First-principles data

According to PET-OMat-S (machine-learned potential), the neutral H vacancy in KBaCoH6 (F-43m) (pure-element reservoirs, 36-atom supercell) has a formation energy E_f of 1.26 eV.